Simulation summary

InCdZr2 (Cmmm) by r²SCAN → 4d-projected electron count per Zr site in the occupied bands 3.3, mean energy of the filled zirconium 4d states measured from the Fermi level -1.36 eV, 4d-projected electron count per Cd site in the occupied bands 9.9, mean energy of the filled cadmium 4d states measured from the Fermi level -8.87 eV, 5s-projected electron count per In site in the occupied bands 1.1, mean energy of the filled indium 5s states measured from the Fermi level -5.98 eV
Co6DyGe6 (P6/mmm) by r²SCAN → 4p-projected electron count per Ge site in the occupied bands 2.9, mean energy of the filled germanium 4p states measured from the Fermi level -4.17 eV
IrAsS (Pmn2_1) by r²SCAN → 3p-projected electron count per S site in the occupied bands 4.4, occupied S 3p band center relative to the valence band maximum -4.75 eV
Sr3Pt4In2 (C2/m) by r²SCAN → 5d-projected electron count per Pt site in the occupied bands 9.3, mean energy of the filled platinum 5d states measured from the Fermi level -2.94 eV, 5s-projected electron count per In site in the occupied bands 1.4, mean energy of the filled indium 5s states measured from the Fermi level -5.95 eV, 5p-projected electron count per In site in the occupied bands 2.4, mean energy of the filled indium 5p states measured from the Fermi level -2.85 eV
InFeCaO4 (Cmcm) by r2SCAN+U → 2p-projected electron count per O site in the occupied bands 5.1, occupied O 2p band center relative to the valence band maximum -2.09 eV
Ga6InMg2 (Immm) by r²SCAN → 5s-projected electron count per In site in the occupied bands 1.3, mean energy of the filled indium 5s states measured from the Fermi level -4.15 eV, 5p-projected electron count per In site in the occupied bands 1.4, mean energy of the filled indium 5p states measured from the Fermi level -4.20 eV, 4s-projected electron count per Ga site in the occupied bands 1.1, mean energy of the filled gallium 4s states measured from the Fermi level -6.56 eV
Eu5B3O9Cl (C222_1) by r²SCAN → 2p-projected electron count per O site in the occupied bands 4.9, occupied O 2p band center relative to the valence band maximum -6.44 eV, 3p-projected electron count per Cl site in the occupied bands 5.3, occupied Cl 3p band center relative to the valence band maximum -6.60 eV
Y3IrPt2In2Sn (Amm2) by r²SCAN → 5p-projected electron count per Sn site in the occupied bands 2.8, mean energy of the filled tin 5p states measured from the Fermi level -3.13 eV
SnBeNa2Cl6 (R3) by r2SCAN+rVV10 → 5s-projected electron count per Sn site in the occupied bands 1.8, occupied Sn 5s band center relative to the valence band maximum -4.18 eV, 5p-projected electron count per Sn site in the occupied bands 1.5, 3p-projected electron count per Cl site in the occupied bands 5.5, occupied Cl 3p band center relative to the valence band maximum -2.55 eV
Ga2Rh2Ba (I4/mmm) by r²SCAN → 4p-projected electron count per Ga site in the occupied bands 2.2, mean energy of the filled gallium 4p states measured from the Fermi level -2.62 eV
Ni2ScLa2 (P4/mbm) by r²SCAN → 3d-projected electron count per Ni site in the occupied bands 8.9, mean energy of the filled nickel 3d states measured from the Fermi level -1.85 eV
Au2Ba6NS (P2_1/c) by r2SCAN+rVV10 → 3p-projected electron count per S site in the occupied bands 5.3, mean energy of the filled sulfur 3p states measured from the Fermi level -3.40 eV